Computed values

PBE0-D3(BJ)//ωB97X-D3(BJ) run on dissociative attachment of a free electron to AlI2 (gas phase, products AlI⁻ and I) (remark: not checked against measurements) finished: thermochemical threshold Eth(0 K) = 1.25 eV
DFT (PBEsol) run on α-cristobalite SiO2(101) with 4.9 single silanols per nm², band of the wag of SiH2 bonded to I and O (mixed with the bend of OH bonded to Si; one mode per cell) at the reacting site before the step O-SiH2I* + H2O → O-SiH2(OH)* + HI (earlier: SiH2I2 binds at O-H and loses I as HI), 1.6 nm² cell (remark: such values missed their lab check in r2SCAN+rVV10) finished: harmonic frequency = 826 cm^-1
HSE06 on r²SCAN geometries run on a-InGaZnO4 (low density, 4.75 g/cc), O atom (bonded to 1 In and 2 Ga; 2.71 Å from the defect) at interstitial H (charge -1; as a hydroxyl; nearest metals Zn at 2.3 Å, Ga at 2.3 Å, In at 2.6 Å, In at 2.8 Å and In at 2.8 Å) (remark: such values missed their lab check; a learned potential made the glass; it may ionize in a larger cell; metals trap two of the electrons, and in HSE06 such forms are almost never as stable as charge +1; includes a lasting rearrangement of the glass) finished: ¹⁷O quadrupolar coupling constant C_Q = 5.59 MHz
RPBE//r²SCAN+rVV10 run on (2×1) Si0.5Ge0.5(100) with one hydrogen atom chemisorbed on each atom of the surface dimers, etch step (*Si)2Ge(OH)2 + H2O(g) + H2O(g) → (*Si)Ge(OH)3 + *SiH + H2O(g) (H2O breaking the Ge-Si back bond, with a second H2O as the proton's relay; once the site has reacted with 1 H2O), at the Ge that starts bonded to O at 1.79, O at 1.81, Si at 2.40 and Si at 2.41 Å, whose 2.40 Å bond breaks, 1.22 nm² cell (remark: r2SCAN+rVV10 missed its lab check on barriers; one random arrangement of the alloy) finished: Ea (from the adsorbed state) = 2.50 eV, transition state energy ETS referenced to the free reactants = 2.06 eV, backward activation energy Ea,b (adsorbed products as reference) = 1.66 eV
LAK on r²SCAN geometries run on In-Ga-Zn oxide (amorphous, 1:3:6 metal atomic ratio), O vacancy (charge +1; the missing O was bonded to 2 Ga and 1 Zn; nearest metals Ga at 1.7 Å, Zn at 2.6 Å, Zn at 3.1 Å, Ga at 3.2 Å and Zn at 3.5 Å) (remark: not checked against measurements; a learned potential made the glass; this form is never the stable one in HSE06) finished: square root of the second central moment of the full EPR spectrum due to In, Ga and H hyperfine interactions = 138.7 mT, standard deviation σ of the entire In, Ga and H hyperfine pattern in ESR after removing the nucleus with the largest contribution = 23.4 mT, spin participation ratio (as a fraction of a cell of about 150 atoms) = 0.025
RPBE//rev-vdW-DF2 run on the reaction Co(CH3NC(CH3)NCH2)* → Co* + CH3NC(CH3)NCH2* on Al/Co-terminated CoAl(110) (remark: this method puts whole depositions too far uphill; the program warned about an electronic state; may include the slab's own magnetism) finished: reaction energy at infinite separation of the adsorbed species = 0.35 eV
r2SCAN meta-GGA run on Al3Sc [Pm-3m, No. 221], V_Al (remark: this method missed its lab check on diffusion in compounds) finished: E_f,eff (300 °C, stoichiometric composition) = 1.27 eV
transition-state theory on optB88-vdW//r²SCAN+rVV10 (no better than guessing on published processes) run on clean (100) face of TiN versus amorphous Si3N4 carrying 4.3 NH2 and 4.3 NH groups per square nanometer, initial uptake of bis(cyclopentadienyl)ruthenium after the inhibitor butanal (100 Pa; a full layer wherever it stays), precursor at 10 Pa (remark: r2SCAN+rVV10 missed its lab check on sticking probabilities; first steps on ideal surfaces, not a film's selectivity; one patch of a glass that a learned potential made; the limits are for a further step that takes 1 s or no time; the slab has a lower form; this approach missed its lab check on selectivity; uptake on TiN(100) is rough) finished: lower-bound estimate of the decadic logarithm of the uptake-rate ratio of TiN(100) to Si3N4 at 150 °C = -26.4, lower-bound estimate of the decadic logarithm of the uptake-rate ratio of TiN(100) to Si3N4 at 250 °C = -23.6, lower-bound estimate of the decadic logarithm of the uptake-rate ratio of TiN(100) to Si3N4 at 350 °C = -21.6, upper limit of the common logarithm of the ratio of the uptake rate on the (100) surface of TiN to that on Si3N4 at 150 °C = -14.6, upper limit of the common logarithm of the ratio of the uptake rate on the (100) surface of TiN to that on Si3N4 at 250 °C = -11.6, upper limit of the common logarithm of the ratio of the uptake rate on the (100) surface of TiN to that on Si3N4 at 350 °C = -9.6
transition-state theory on ωB97M-V//PBE0-D3(BJ) with Lindemann falloff run on gas-phase reaction Hf(CH3)2Cp2 → Hf(cyclo[CCHCHCHCH])(CH3)Cp + CH4 (remark: this method missed its lab check on main-group rates) finished: log10 k(T, p) in s⁻¹ for T = 300 °C, p = 100 Pa, bath gas N2 = -9.3
HSE06 on r²SCAN geometries run on GaSb [F-43m, No. 216], 30° Shockley partial, Burgers vector 1/6⟨112⟩, line along ⟨110⟩, glide plane (111), core structure: glide set, with its core atoms paired along the line, dipole array with cores 21 Å apart (remark: this method missed its lab check) finished: energy of the highest occupied state above the bulk valence band maximum, taken over both cores, for a bulk band gap of 0.78 eV = 0.10 eV, LUMO energy above the bulk valence-band edge, both cores considered, with a bulk bandgap of 0.78 eV = 0.69 eV
r²SCAN on PBEsol geometries run on W5Si3 [I4/mcm, No. 140], antisite disorder, long-range order parameter 0.76, where 1 is ordered and 0 random finished: density of states at the Fermi level = 0.50 states/(eV atom), E − E_perfect per atom = 0.149 eV/atom
r2SCAN meta-GGA run on Ta [Im-3m, No. 229], in tension along [210], other stresses relaxed finished: transverse strain along [001] at 15% tensile strain = -7.8 %, transverse strain along [001] at 17.5% tensile strain = -8.4 %, transverse strain along [001] at 18.8% tensile strain = -8.8 %, transverse strain along [001] at 20% tensile strain = -9.6 %
r²SCAN+rVV10 run on pseudomorphic Cu on fcc Co(111), 2 monolayers finished: E_vac − EF = 4.97 eV, nearest-neighbor distance from the first layer to substrate Co = 2.53 angstrom, atoms-in-molecules (AIM) charge per atom of the first layer = -0.01 e, abs(ms) per atom in the topmost layer, Hirshfeld partitioning = 0.01 Bohr magnetons, Ed − EF of the surface layer = -2.66 eV
LAK on r²SCAN geometries run on amorphous Ga2O3, Ga atom (neighbours O at 1.83, 1.83, 1.87 and 1.88 Å; nearest metal Ga at 2.91 Å; 2.17 Å from the defect) at an O vacancy (charge +2; the missing O was bonded to 4 Ga; nearest metals Ga at 2.1 Å, Ga at 2.2 Å, Ga at 2.3 Å, Ga at 2.4 Å and Ga at 3.3 Å) (remark: such values missed their lab check; a learned potential made the glass) finished: C_Q(⁷¹Ga) = 28.9 MHz, quadrupolar asymmetry parameter ηQ = 0.68
r²SCAN+rVV10 run on HfCl4 adsorbed on freestanding monolayer h-BN, coverage 0.74 per nm², intact finished: net Bader charge of the adsorbate = 0.00 e, vacuum energy level shift on adsorption = 0.05 eV
DFT (PBEsol) run on Ni grain-boundary diffusion in fcc Cu along the Σ5 (310)[001] symmetric tilt boundary (remark: the same calculation in r2SCAN missed its lab check) finished: total activation energy for diffusion along [001] = 0.76 eV, total activation energy for diffusion along [1-30] = 1.22 eV, activation energy difference relative to bulk diffusion, along the easiest direction = -1.62 eV, lowest grain-boundary diffusion activation energy relative to bulk, including the segregation energy = -1.62 eV
r²SCAN+rVV10 run on H-free amorphous silicon oxycarbide with 9 at.% C (Si42C10O64 model), reaction Si-C + NH3 → Si-NH2 + H-C of one molecule with one Si-C bond, at one 2.05 Å bond picked for a low transition state, with the attacked Si bonded to 2 O and 2 C, and the leaving C to 4 Si at angles of 100°, 101° and 113° to the bond, with the molecule beside it, before it reacts (remark: the glass is a bond-switching model) finished: q_Bader(attacked Si) = 2.94 e, leaving C Bader charge = -2.63 e, AIM charge on the nitrogen atom from the reactant molecule = -1.36 e, partial charge (Bader) on the transferred H = 0.47 e
r²SCAN+rVV10 run on bare Ru(0001), reaction Ru(tmm)(CO)3 → Ru(tmm)(CO)3* (between the inhibitors; Ru(tmm)(CO)3 = tricarbonyl(trimethylenemethane)ruthenium) at a full inhibitor layer of butylamine (bound by BuNH2 → C4H10N* + ½ H2; 2.5 per nm²), 1.57 nm² cell (remark: not checked against measurements; the inhibitors move aside, over an unknown barrier; the top may be a constrained point on the way into the layer) finished: ΔETS (vs. separated reactants) = 0.29 eV, activation barrier relative to the adsorbed state = 0.93 eV
HISS run on polar orthorhombic HfO2 [Pca2_1, No. 29], Ta_Hf, net spin 0 μB at charge +1 and 1 μB at charge 0 (remark: this method missed its lab check) finished: (1+/0) defect level above the top of the valence band = 5.17 eV, (1+/0) defect level below the bottom of the conduction band = 1.80 eV
HSE06 + Boltzmann transport with a constant relaxation time run on Re2N [P63/mmc], r2SCAN structure (remark: the same calculation in r2SCAN missed its lab check on Hall coefficients for a constant mean free path) finished: low-field ordinary Hall constant at 295 K for a field applied along the a direction (positive if hole-like) = -1.56 ×10⁻¹⁰ m³/C, low-field ordinary Hall coefficient RH at 295 K for B ∥ c = -2.24 ×10⁻¹⁰ m³/C, low-field ordinary Hall constant at 295 K, averaged over field directions (positive if hole-like) = -1.78 ×10⁻¹⁰ m³/C
PBEsol on r²SCAN+rVV10 geometries run on rutile-structured TiO2 with Ti-site Ge substitution (6 in 8 f.u.), one quasi-random cell, stress-free, space group Imm2, the ideal rutile cell's axes a ≤ b (remark: this method missed its lab check) finished: high-frequency dielectric constant along a = 5.02, ε∞ along b = 5.02, ε∞ along c = 5.58
r²SCAN on r²SCAN+rVV10 geometries run on gaseous benzenethiol (PhSH), C atom (bonded to H and 2 C; C-C 1.39 Å; the higher in binding energy of 2 such; one of 2 alike), isolated molecule finished: ground-state partial charge on C from Bader analysis = -0.04 e, Bader charge on core-ionised C, counting the hole's positive charge = -1.23 e
r²SCAN+rVV10 run on amorphous Ta2O5, one Ar atom, at one cell's bottleneck, in a ring of 5 Ta and 5 O atoms, centred 0.56 Å from the nearest atom of the undisturbed glass, closest contact Ar to O 2.55 Å, at the transition state (remark: a learned potential made the glass; bonds of the glass change) finished: net charge on the Ar atom by Bader partitioning = -0.01 e, maximum displacement d_max of any glass atom = 2.32 angstrom, glass strain energy = 1.51 eV, residual deformation energy of the host after guest removal = 0.52 eV
r2SCAN meta-GGA run on calcium- and titanium-codoped wurtzite AlN, with 16.7% and 16.7% of cation sites occupied, respectively, (0001) film at +3% biaxial strain, one quasi-random Al32Ca8Ti8N48 cell (remark: the same calculation in r2SCAN+rVV10 missed its lab check) finished: kt² = 16.6 %
r²SCAN + spin-orbit coupling run on NiAs-type PdSb, r2SCAN structure finished: ballistic conductance per unit area across the (0001) plane = 0.752 ×10¹⁵ S/m², ballistic conductance per unit area across the (10-10) plane = 0.705 ×10¹⁵ S/m², ballistic conductance per unit area across the (11-20) plane = 0.729 ×10¹⁵ S/m², ballistic conductance per unit area across the (10-11) plane = 0.711 ×10¹⁵ S/m²
harmonic transition-state theory on RPBE//rev-vdW-DF2 run on reaction Rh(MeCp)(chd)* → Rh(cyclo[C(CH2)CHCHCHCH])(chd)* + H* on Rh(211), chd: 1,3-cyclohexadiene (remark: a bond is so stretched that an adsorbate may be little more than its pieces) finished: 300 °C reverse rate constant per site at unit coverages, log10(k/s⁻¹) = -5.6
scalar-relativistic r²SCAN run on isolated Cu⁰–Y⁰ atom pair, lowest electronic state found, spin-unrestricted (remark: spin-contaminated, so the true ground state's may differ) finished: net number of unpaired electrons at 2.2 Å = 0.00
ωB97M-V//ωB97X-D3(BJ) run on dissociative attachment of a free electron to CoHF (gas phase, products CoF⁻ and H) (remark: not checked against measurements) finished: thermochemical threshold Eth(0 K) = 1.46 eV
r2SCAN meta-GGA run on non-crystalline In-Zn oxide of metal composition In:Zn = 2:1, O atom (bonded to 2 In and 1 Zn; 3.08 Å from the defect) at an O vacancy (charge 0; the missing O was bonded to 3 In; nearest metals In at 1.6 Å, In at 2.0 Å, In at 2.3 Å, In at 3.6 Å and In at 3.6 Å) (remark: such values missed their lab check; a learned potential made the glass; it may ionize in a larger cell) finished: ¹⁷O quadrupolar coupling constant C_Q = 4.48 MHz, quadrupolar asymmetry parameter ηQ = 0.60
HSE06 on r²SCAN+rVV10 geometries run on polar Pca2₁ phase of HfO2 with 6.25 cat.% Al and compensating vacancies on 1.56% of O sites, (001) film at +1% biaxial strain, one quasi-random Hf30Al2O63 cell (remark: not checked against measurements) finished: theoretical bandgap (counting any defect levels) = 5.34 eV
RPBE on rescaled r²SCAN geometries run on RuAl [Pm-3m, No. 221], free-standing 0.78 nm thick (111) film, 9 atomic layers, both faces Al-terminated, with 6.5 F atoms/nm² adsorbed in an ordered layer on the top face, 300 K, current along [10-1] (remark: not checked against measurements) finished: Sharvin conductance per unit width with EF shifted by -0.2 eV = 6.84 G₀/nm, Sharvin conductance per unit width with EF shifted by -0.1 eV = 5.75 G₀/nm, Sharvin conductance per unit width with EF shifted by +0.1 eV = 5.70 G₀/nm, Sharvin conductance per unit width with EF shifted by +0.2 eV = 5.69 G₀/nm
HSE06 ΔSCF on r²SCAN geometries run on wurtzite GaN, S_N–F_i complex, charge 0, atom: S with 4 Ga at 2.17 to 2.33 Å and 1 F at 2.34 Å, part of the defect (remark: such values missed their lab check, which had only other elements) finished: S 2p BE shift referenced to the sulfur-on-nitrogen defect with charge +1 = -0.71 eV